[LDA] Pt₂CuAl₄ (I4/mmm): electronic density of states near the Fermi level (within about 0.2 eV) = 0.303 states/eV per atom
[r²SCAN] Hf₃ScP₂ (P4̄m2), constrained to the Hf₃ScAs₂ lattice: electronic density of states near the Fermi level (within about 0.2 eV) = 0.673 states/eV per atom
[LDA] SbOBr₂I (C2/m): electronic density of states near the Fermi level (within about 0.2 eV) = 0.387 states/eV per atom
[PBEsol] Sc₆CoSe₂ (P6̄2m): electronic density of states near the Fermi level (within about 0.2 eV) = 1.207 states/eV per atom
[TASK] MgAuBi (P6₃/mmc): electronic density of states near the Fermi level (within about 0.2 eV) = 0.375 states/eV per atom
[r²SCAN] MoRh₂Pt (Pmm2), +1.5% [010] uniaxial strain: electronic density of states near the Fermi level (within about 0.2 eV) = 1.040 states/eV per atom, Fermi velocity averaged over the Fermi surface = 3.677 10⁵ m/s, strain energy Es = 3.754 meV atom⁻¹, uniaxial stress (tension positive) = 5.454 GPa
[PBEsol] LaFeCN (P4/nmm), pressurized to 5 GPa: electronic density of states near the Fermi level (within about 0.2 eV) = 0.396 states/eV per atom
[optB88-vdW] TaNiB (Cmcm), pressurized to 4 GPa: electronic density of states near the Fermi level (within about 0.2 eV) = 0.339 states/eV per atom
[PBEsol] hcp ruthenium (P6₃/mmc): electronic density of states near the Fermi level (within about 0.2 eV) = 0.765 states/eV per atom, Fermi velocity averaged over the Fermi surface = 6.988 10⁵ m/s
[HSE06] Zr₂GaB (R3̄m), (112̄0) in-plane biaxial strain of +1%, no out-of-plane cell relaxation: electronic density of states near the Fermi level (within about 0.2 eV) = 0.432 states/eV per atom, Fermi velocity averaged over the Fermi surface = 4.891 10⁵ m/s
[WC] gallium selenide (Fm3̄m): electronic density of states near the Fermi level (within about 0.2 eV) = 0.413 states/eV per atom, Fermi velocity averaged over the Fermi surface = 9.953 10⁵ m/s
[HSE06] Au₂GaSn₂ (Cmc2₁), -2.4% [010] uniaxial strain: electronic density of states near the Fermi level (within about 0.2 eV) = 0.218 states/eV per atom, strain energy Es = 2.866 meV atom⁻¹, uniaxial stress (tension positive) = -1.576 GPa
[vdW-DF2] Hf₅Pd (Cmmm), -0.5% [100] uniaxial strain: electronic density of states near the Fermi level (within about 0.2 eV) = 1.356 states/eV per atom, strain energy Es = 0.142 meV atom⁻¹, uniaxial stress (tension positive) = -0.514 GPa
[AM05] MgLaNi₂As₂ (P3̄m1): electronic density of states near the Fermi level (within about 0.2 eV) = 0.517 states/eV per atom
[PBEsol] CuZn (Pmmn): electronic density of states near the Fermi level (within about 0.2 eV) = 0.268 states/eV per atom
[BEEF-vdW] Mo₇Ni (P2/m): electronic density of states near the Fermi level (within about 0.2 eV) = 0.856 states/eV per atom